Simulation summary

| crystal | system | theory | remark | direct multiphonon capture cross-section at 300 K (hole capture at charge -3) [cm²] |
|---|---|---|---|---|
| monoclinic HfO2 | titanium-nitrogen pair (Ti_{Hf}–N_{i}), overall spin moment 1 μB when the defect charge is -2, 0 μB when it is -3, metastable arrangement when it is -2 | DD-r²SCAN + one-dimensional multiphonon theory with HSE06 coupling | one charge is never the lowest (negative U); the same atoms are lower as another defect; the host also self-traps holes; from an extrapolated curve; other routes probably dominate; such values missed their lab check badly, and real capture can be far faster | 2.5e-18 |